Simulation summary

crystal & space group & system & functional & remark & result & lab value \\
\hline
tetragonal YBi$_{2}$O$_{4}$Br & P4/mmm, No. 123 & - & r²SCAN & - & calculated band gap 1.8 eV & - \\
monoclinic BiGa$_{2}$Al(BO$_{3}$)$_{4}$ & C2, No. 5 & at 300 K & r²SCAN & - & frequency below which heat is carried (50%) 75 cm-1; frequency below which heat is carried (90%) 220 cm-1 & - \\
orthorhombic rubidium pentasulfide (Rb$_{2}$S$_{5}$) & P2$_{1}$2$_{1}$2$_{1}$, No. 19 & at 300 K & r²SCAN+rVV10 & - & frequency below which heat is carried in 100 nm grains (50%) 28 cm-1; frequency below which heat is carried in 100 nm grains (90%) 66 cm-1 & - \\
rhombohedral YInSe$_{2}$ & R$\bar{3}$m, No. 166 & - & r²SCAN with spin–orbit coupling & The undoped crystal's own electrons and holes change the coefficient by 10 μV/K or more up to 10¹⁸ per cm³ at 900 K, and the second set's often at heavier doping and lower temperature too. Those values hang on the gap, and on giving electrons and holes the same relaxation time. r2SCAN usually makes a gap too narrow. HSE06 gives these bands a gap of 1.15 eV & undoped carriers of each sign (600 K) 1.3e+16 per cm³; undoped carriers of each sign (900 K) 4.1e+17 per cm³ & - \\
AgCuCdSnSe4 & I-4 & at 300 K & r²SCAN+rVV10 & - & lattice thermal conductivity within one 100 nm grain (a) 0.94 W/(m K); lattice thermal conductivity within one 100 nm grain (b) 0.94 W/(m K); lattice thermal conductivity within one 100 nm grain (c) 0.78 W/(m K) & - \\
cubic Li$_{2}$IrIn & F$\bar{4}$3m, No. 216 & - & HSE06 with spin–orbit coupling & - & undoped carriers of each sign (300 K) 7.6e+21 per cm³; undoped carriers of each sign (600 K) 7.6e+21 per cm³; undoped carriers of each sign (900 K) 7.6e+21 per cm³ & - \\
tetragonal MgZrPt$_{2}$Bi$_{2}$ & I$\bar{4}$2d, No. 122 & - & r²SCAN & - & mean phonon frequency 131 cm-1; Debye temperature of the mean phonon frequency 251 K; widest phonon gap 32 cm-1; zero point energy 24.4 meV/atom; isochoric specific heat at 298 K 0.156 J/(g K) & - \\
orthorhombic dilead oxycarbonate (Pb$_{2}$O(CO$_{3}$)) & P2$_{1}$2$_{1}$2$_{1}$, No. 19 & - & r²SCAN & - & elastic constant (C11) 72.7 GPa; elastic constant (C12) 7.9 GPa; elastic constant (C13) 29.8 GPa; elastic constant (C22) 18.3 GPa; elastic constant (C23) 8.6 GPa; elastic constant (C33) 69.3 GPa & - \\
orthorhombic AlPSe$_{2}$S$_{2}$ & P222, No. 16 & - & r²SCAN and r²SCAN+rVV10 & - & electronic permittivity 4.28; ionic permittivity 1.13; refractive index 2.07; birefringence 0.127; reflectance below the gap 0.121; electronic polarisability 20.2 Å³ per formula unit & - \\
monoclinic Pd$_{2}$OF$_{3}$ & Pm, No. 6 & - & PBEsol+U & - & largest longitudinal e 0.25 C/m²; largest longitudinal d 2.6 pC/N; largest shear d 6.9 pC/N; size of hydrostatic d 1.7 pC/N; largest longitudinal g 22.7 mV m/N; largest thickness coupling k2 0.3 % & - \\
monoclinic gallium sesquisulfide (Ga$_{2}$S$_{3}$) & Cm, No. 8 & - & r²SCAN+rVV10 and r²SCAN & - & strongest infrared line 293 cm-1; strongest infrared line's intensity 286 km/mol; total infrared intensity 1457 km/mol; highest polar longitudinal frequency 438 cm-1 & Ga2S3 (γ, F-43m): zone-centre LO phonon = 10.8 THz (298 K, infrared reflectivity) \\
Y2Ti2O5Te2 & I4/mmm & at 300 K & r²SCAN+rVV10 & metallic, and in good metals electrons carry most of the heat; the lattice part leaves out scattering by electrons, so may be too high & lattice thermal conductivity within one 100 nm grain (a) 5.8 W/(m K); lattice thermal conductivity within one 100 nm grain (b) 5.8 W/(m K); lattice thermal conductivity within one 100 nm grain (c) 0.59 W/(m K) & - \\